{"formula": "ligand-exchange pathway from MoHF₅ + SiH₄ to MoH₂F₄ + SiH₃F in the gas phase", "xc": "ωB97X-D3(BJ)", "Mo–F bond distance (reacting bond, first reactant) [angstrom]": 1.83, "Mo–F Mayer bond order in the first reactant (reacting bond)": 0.94, "Hirshfeld charge q_Mo in reactant 1 [e]": 1.06, "length of the reacting Si–H bond in the second reactant [angstrom]": 1.48, "Mayer bond order (MBO) of the reactive Si–H bond in the second reactant": 0.96, "Hirshfeld charge on Si in the second reactant [e]": 0.29}
{"formula": "amorphous oxide of In and Zn in the atomic ratio 2:1", "case": "Zn atom (bonded to 5 O; 2.90 Å from the defect) at interstitial H (charge -1; as H on metal; nearest metals Zn at 1.8 Å, In at 1.9 Å, Zn at 2.3 Å, Zn at 2.9 Å and In at 3.5 Å)", "xc": "r2SCAN", "remark": "not checked against measurements; a learned potential made the glass; usually not the lowest form at this charge; without the cell's charged background, about 0.2 eV higher per unit of positive charge; with the core hole its sign may differ", "Zn 1s binding energy shift in the initial-state approximation, relative to the Zn mean in the pristine film [eV]": -0.60, "initial-state Zn 1s core-level binding energy shift relative to the same atom in the defect-free structure [eV]": -0.31}
{"formula": "nitrided SiO₂ film on the polar 4H-SiC surfaces", "case": "Si atom (bonded to 2 O at 1.65 to 1.66 Å, 1 C at 2.07 Å and 1 Si at 2.46 Å; 1.4 Å from the defect's centre; 1.5 Å into the amorphous SiO2 from the interface at the C face (000-1) of 4H-SiC) at an O vacancy (charge 0; 2.3 Å into the amorphous SiO2 from the interface at the C face (000-1) of 4H-SiC) in a stack", "xc": "PBEsol ΔSCF on HSE06 geometries", "remark": "atoms' shifts narrowly missed their lab check; one small model of the interface; the frozen core made Si's shifts 12% too large in test molecules; includes this model's interface dipole", "Si 2p binding energy minus its average over interior sites of the 4H-SiC without the defect [eV]": 1.65, "initial-state term of the Si 2p XPS chemical shift, measured from the mean peak position within the 4H-SiC of the defect-free model [eV]": 1.21, "Si 2p CLS, final-state part (ref. mean line inside defect-free 4H-SiC) [eV]": 0.44}
{"formula": "Ru substituting for Ti at the (113) twin boundary in C54 TiSi2", "case": "2.79 solute atoms per nm², with a the shortest axis and c the longest", "xc": "r²SCAN + Landauer transport", "remark": "this method missed its lab check on pure metals' clean boundaries; the solute changed the boundary's structure; may not be converged", "excess specific resistance relative to the clean boundary [fΩ m²]": 0.76, "ASR (area-specific resistance) [fΩ m²]": 2.43, "mean electron reflectivity [%]": 59.3, "areal Landauer conductance [×10¹⁵ S/m²]": 0.2442}
{"formula": "diffusion of nitrogen in bulk iridium", "xc": "PBEsol", "remark": "the same calculation in r2SCAN missed its lab check", "migration barrier of interstitial N [eV]": 2.11}
{"formula": "non-polar orthorhombic (Pbcn) HfO2 with Sn on 6.25% of the cation sites", "case": "clamped to the polar phase's (001) plane at -2% biaxial strain, in its own lowest orientation, one quasi-random Hf30Sn2O64 cell", "xc": "PBEsol", "remark": "not checked against measurements", "minimum pseudocubic lattice parameter [angstrom]": 4.917, "b_pc (a_pc ≤ b_pc ≤ c_pc) [angstrom]": 5.129, "longest pseudocubic lattice constant [angstrom]": 5.726}
{"formula": "rutile TiO₂", "sg": "P4₂/mnm", "case": "Ti-site Cr (Cr_{Ti}), charge -1, spin 3/2, about D2h symmetry, nucleus: O with 2 Ti at 1.91 Å and 1 Cr at 1.99 Å, 1.99 Å from the atom with the most spin, mean of 2 alike", "xc": "r²SCAN on HSE06 geometries", "¹⁷O quadrupolar coupling constant C_Q [MHz]": -2.10, "net spin within the atom's Voronoi cell [electrons]": 0.012}
{"formula": "amorphous oxide of In and Zn in the atomic ratio 1:2", "case": "Zn atom (bonded to 4 O; 3.43 Å from the defect) at an O vacancy (charge 0; the missing O was bonded to 1 In and 2 Zn; nearest metals Zn at 1.6 Å, Zn at 1.6 Å, In at 1.9 Å, Zn at 3.3 Å and Zn at 3.4 Å)", "xc": "r2SCAN", "remark": "such values missed their lab check; a learned potential made the glass", "C_Q(⁶⁷Zn) [MHz]": -16.4, "EFG asymmetry parameter η": 0.13}
{"formula": "α-cristobalite SiO₂(101) with 4.9 OCH₃ per nm²", "case": "one impact of a neutral 50 eV Ar atom, perpendicular incidence, path missing H (1.9 Å above the top) by 2.00 Å and H (0.6 Å above the top) by 1.51 Å, slab temperature 0 K, depth origin at the host's highest atom, increasing downward", "xc": "r²SCAN molecular dynamics", "remark": "one trajectory, not a mean", "kinetic energy (KE) of the bombarding particle after 26.2 fs [eV]": 44.88, "kinetic energy (KE) of the bombarding particle after 30.6 fs [eV]": 44.08, "kinetic energy (KE) of the bombarding particle after 49 fs [eV]": 37.38, "kinetic energy (KE) of the bombarding particle after 68.4 fs [eV]": 5.68, "kinetic energy (KE) of the bombarding particle after 117.7 fs [eV]": 1.74, "kinetic energy (KE) of the bombarding particle after 253.4 fs [eV]": 0.66}
{"formula": "H₂* + Br* → HBr* + H* on Mo₅Si₃ (110), Si-terminated surface", "xc": "harmonic transition-state theory on rev-vdW-DF2", "remark": "this method missed its lab check on barriers; DFT didn't follow the whole path", "log10 of the forward reaction rate per site in s⁻¹ at unit coverages and 200 °C": -5.9, "log10 of the forward reaction rate per site in s⁻¹ at unit coverages and 300 °C": -3.2, "log10 of the forward reaction rate per site in s⁻¹ at unit coverages and 400 °C": -1.4, "log10 of the backward rate constant in site⁻¹ s⁻¹ at 300 °C and unit coverages": 7.7}
{"formula": "the gas-phase dissociative electron attachment e⁻ + Ni(vtms)(CO)3 → Ni(vtms)(CO)2⁻ + CO", "case": "vtms: vinyltrimethylsilane", "xc": "B2GP-PLYP-D3(BJ)//ωB97X-D3(BJ)", "remark": "not checked against measurements; the double hybrid and the other functionals disagree", "thermodynamic threshold (T = 0 K) [eV]": 0.96}
{"formula": "the gas-phase protolysis Pt(NH2)Cl(CO)2 + NH3 → Pt(NH2)2(CO)2 + HCl", "xc": "ωB97M-V//ωB97X-D3(BJ)", "remark": "this method missed its lab check on transition metals' reaction enthalpies", "enthalpy change of the reaction at 298 K [kJ/mol]": 92.5, "reaction Gibbs free energy (T = 100 °C, p = 1 bar) [kJ/mol]": 96.1, "reaction Gibbs free energy (T = 200 °C, p = 1 bar) [kJ/mol]": 96.7, "reaction Gibbs free energy (T = 300 °C, p = 1 bar) [kJ/mol]": 97.2, "reaction Gibbs free energy (T = 400 °C, p = 1 bar) [kJ/mol]": 97.5}
{"formula": "B on Si's site near the interface of pseudomorphic Si0.75Ge0.25 on Si(001)", "case": "Si₀.₇₅Ge₀.₂₅ side of interface 1, d = 0.7 Å", "xc": "HISS", "remark": "one site in one model; shallow levels aren't counted", "charge state stable throughout the band gap of Si₀.₇₅Ge₀.₂₅ [e]": -1}
{"formula": "amorphous In-Ga-Zn oxide (In:Ga:Zn = 1:1:2)", "case": "O atom (bonded to 1 In, 1 Ga and 2 Zn; 3.68 Å from the defect) at an O vacancy holding two H (charge +2; as one H on metal and a hydroxyl; the missing O was bonded to 1 Ga and 2 Zn; nearest metals Ga at 1.9 Å, Zn at 2.0 Å, Zn at 2.5 Å, Ga at 3.3 Å and Zn at 3.4 Å)", "xc": "r2SCAN", "remark": "such values missed their lab check; a learned potential made the glass", "C_Q (e²qQ/h) of ¹⁷O [MHz]": 2.13, "EFG asymmetry parameter η": 0.75}
{"formula": "added fluorine atom in amorphous TiN", "case": "in one cell, at the highest saddle of the easiest endless path, with nearby atoms Ti 2.03, Ti 2.03, Ti 2.09, N 2.23 Å away, without zero-point energy", "xc": "r2SCAN", "remark": "not checked against measurements; the glass itself settled at a site, which makes this unsure; a most stable site has a host atom moved to another place, and a lower one may have been missed; for H in metallic glasses such barriers are mostly above the measured ones; a learned potential made the glass", "activation energy of the diffusion coefficient [eV]": 3.29}
{"formula": "single F-for-O substitution in an amorphous oxide with cation composition In:Ga:Zn = 2:3:1", "case": "averaged over sites", "xc": "HSE06 (relaxed in HSE06)", "remark": "a learned potential made the glass; not checked against measurements; some of the neutral vacancies are shallow in r2SCAN, and may ionise in a larger cell", "Fermi level, counted upwards from the conduction band minimum, at which the ion takes two electrons and parts into a neutral O vacancy and a distant ion (charge +1) [eV]": 0.40}
{"formula": "fcc Rh Σ3(111)[11̄0] symmetric tilt GB (coherent twin) with Ni solute", "case": "Rh-site substitution, solute areal density 5.33 nm⁻²", "xc": "LDA", "remark": "the functionals differ on the solute's moment", "Ni impurity moment [μB]": 0.00}
{"formula": "pristine α-Al₂O₃(0001)", "case": "F atom (in F3S; bonded to S; F-S 1.60 Å) of reacted SF4 (split into F3S (on O) and F (on Al)), adsorbed at an areal density of 0.73/nm²", "xc": "r²SCAN+rVV10", "remark": "other products may be lower", "vertical position with respect to the top non-H surface atom prior to adsorption [angstrom]": 3.5}
{"formula": "perovskite SrHfO₃ with 2 substitutional Nd_Sr and 1 V_Sr in 8 formula units", "case": "minimum-energy configuration among those sampled, fully optimized, Pm symmetry, a ≤ b ≤ c in pseudocubic notation, monodomain, clamped-cell response at 0 K", "xc": "PBEsol", "remark": "the same calculation in r2SCAN+rVV10 missed its lab check", "⟨ε_s⟩": 25.7, "static κ along the a axis": 28.1, "ε_b(0)": 25.1, "static k value in the c direction": 23.8}
{"formula": "the reaction Ru(acac)2(CO)2* → Ru(acac)(CO)2* + acac* on Ru(0001) precovered with 23.9 B per nm²", "case": "1.59 nm² cell, acac: acetylacetonate", "xc": "RPBE//rev-vdW-DF2", "remark": "the surface itself rearranges; the search may have missed a lower arrangement of the layer; only an estimate, as no saddle converged; the clean surface's value is doubtful; it binds differently on the clean surface", "transition-state energy relative to that on the clean surface, both referenced to the gas phase [eV]": 1.22}
{"formula": "monoclinic ZrO₂", "case": "Zr-site Cd (Cd_{Zr}), total spin moment of 1 μB in the +1 charge state and 0 μB in the 0 charge state", "xc": "DD-r²SCAN + one-dimensional multiphonon theory with HSE06 coupling", "remark": "the same atoms are lower as another defect; the carrier changes its orbital on the way; the host also self-traps holes; from an extrapolated curve; near or past the s-wave limit, so it only shows fast capture; such values missed their lab check badly, and real capture can be far faster", "direct multiphonon hole capture cross-section at 300 K, charge state 0 [cm²]": 5.1e-14}
{"formula": "single Mo adatom on uncoated InAs(110)", "xc": "PBEsol", "remark": "the same calculation in r2SCAN+rVV10 missed its lab check on metal adatoms; the adatom is metastable, as it's lower once it enters or rearranges the surface; it lies within the top layers, so is no ordinary adatom; functionals disagree on its spin", "E_b of the adatom relative to the free atom (negative = bound) [eV]": -3.362}
{"formula": "first transition state for cleavage of the Si-N bond in the silicon nitride cluster model SiF₃-NHSi(NH₂)₃ by aqueous HF₂⁻", "case": "3 further explicit waters, etchant at 1 mol/L, associative path; at this point: Si-F forms", "xc": "B3LYP-D4/C-PCM", "Si–N distance to the leaving group [angstrom]": 1.664, "imaginary frequency (absolute value) [1/cm]": 49, "d(Si–F) of the forming bond [angstrom]": 2.888, "angle of the bond being formed to the leaving-group bond [deg]": 68}
{"formula": "amorphous oxide with a metal composition of In:Ga:Zn = 1:1:4", "case": "Zn atom (bonded to 5 O; 3.47 Å from the defect) at interstitial H (charge -1; as a hydroxyl; nearest metals Zn at 2.5 Å, In at 2.6 Å, Zn at 2.9 Å, In at 2.9 Å and Zn at 3.4 Å)", "xc": "r2SCAN", "remark": "not checked against measurements; a learned potential made the glass; metals trap two of the electrons, and in HSE06 such forms are almost never as stable as charge +1; includes a lasting rearrangement of the glass; without the cell's charged background, about 0.2 eV higher per unit of positive charge; with the core hole its sign may differ", "Zn 1s binding energy shift in the initial-state approximation, relative to the Zn mean in the pristine film [eV]": -0.05, "initial-state Zn 1s core-level binding energy shift relative to the same atom in the defect-free structure [eV]": 0.00}
{"formula": "bulk diffusion of silicon in bcc tungsten", "xc": "r2SCAN", "remark": "this method missed its lab check", "energy difference between substitutional Si and the most stable state of Si there [eV]": 0.00, "ΔE(Si_W–V_W) vs. the lowest-energy Si configuration there [eV]": 3.23}
{"formula": "pristine InP(110)", "case": "etch step *In + *PH2 + HF(g) → *In-F + PH3(g) (HF turning PH2 into PH3; once the site has reacted with 2 HF), 1.47 nm² supercell", "xc": "r²SCAN+rVV10", "remark": "not checked against measurements; a higher saddle may lie on the way; the saddle covers only a later part of the step; the saddle covers only part of the step", "E(TS) − E(adsorbed products) [eV]": 0.60}
{"formula": "a single Al adatom on Co(0001) under 1.5% of biaxial tension", "xc": "RPBE", "remark": "not checked against measurements", "hopping diffusion barrier E_hop along the lowest-barrier direction [eV]": 0.038}
{"formula": "monoclinic HfO₂", "case": "S-vacancy pair (S_{O}–Va_{Hf}), lowest-energy configuration for each charge state", "xc": "HSE06", "remark": "not checked against measurements", "variation in defect formation energy with Fermi level at the top of the valence band, charge state -4, isotropic volume change of -1.5% [meV]": 171, "variation in defect formation energy with Fermi level at the top of the valence band, charge state -4, isotropic volume change of +1.5% [meV]": -154, "formation enthalpy change of the defect in charge state -4 with -2% equibiaxial strain in the (001) plane, Fermi energy at the valence-band edge [meV]": 726, "formation enthalpy change of the defect in charge state -4 with +2% equibiaxial strain in the (001) plane, Fermi energy at the valence-band edge [meV]": -693, "ΔE_f (q = -4, E_F = E_VBM) at -1% strain under uniaxial stress along [100] [meV]": 157, "ΔE_f (q = -4, E_F = E_VBM) at +1% strain under uniaxial stress along [100] [meV]": -170}
{"formula": "[Hf(C₄H₂O₄)(OH)₂(H₂O)₅] (solvent: water)", "case": "dodecahedral, singlet, ligand bound by 1 carboxyl O; ligand, in any protonation state: maleate", "xc": "B3LYP-D4/C-PCM with no outer waters", "Hf–O_carboxyl bond distance [angstrom]": 2.150, "smallest Hf–O bond length to a hydroxido ligand [angstrom]": 2.030, "length of the longest hafnium–hydroxide bond [angstrom]": 2.039, "minimum Hf–O(H2O) bond distance [angstrom]": 2.308, "longest Hf–OH2 bond length [angstrom]": 2.425}
{"formula": "2H-stacked MoSe₂ (P63/mmc) in which rhenium substitutes for 4.17% of the molybdenum atoms (impurity density 6.7×10²⁰ cm⁻³)", "case": "bulk layered compound, periodic impurities in the neutral charge state, lattice vectors from r2SCAN+rVV10 before doping, SOC off", "xc": "LAK on r²SCAN+rVV10 geometries", "remark": "not checked against measurements", "free-electron density normalized to the dopant density (n/N_dop)": 1}
{"formula": "hexagonal GaN", "case": "As-Li pair (As_{N}–Liᵢ), charge +1, atom: Ga with 3 N at 1.89 to 1.99 Å, 1 As at 2.28 Å and 1 Li at 2.36 Å, 2.3 Å from the defect", "xc": "HSE06 ΔSCF on r²SCAN geometries", "remark": "such values missed their lab check, which had only other elements", "Ga 2p core-level shift relative to the perfect crystal [eV]": 0.51}
{"formula": "Pt(CH3)2(CO)2 adsorbed on Si-terminated PtSi(011) (axes b < a < c) precovered with 3.8 CH3 per nm²", "case": "1.58 nm² surface supercell", "xc": "rev-vdW-DF2", "remark": "this method missed its lab check on clean surfaces", "E_ad (negative = bound) [eV]": -1.26}